DFT results

sinoite (Si<sub>2</sub>N<sub>2</sub>O), (010) biaxial strain, ε = -3% by PBE+D3(BJ) → mean electron mass 1.10 m_e